DFT results

MgPdTe [F-43m] was studied in r²SCAN+rVV10, where its enthalpy of formation equals -0.73 eV per atom.
Within DFT (r2SCAN), AcRhTe [F-43m, No. 216] is found to have an enthalpy of formation of -1.13 eV per atom.
Within DFT (r2SCAN), Ni3Sn-type MoRh3 is found to have an enthalpy of formation of -0.26 eV per atom.
S8V7 [P-3m1, No. 164] (spin-restricted) was studied in DFT-PBE, where its enthalpy of formation equals -0.92 eV per atom.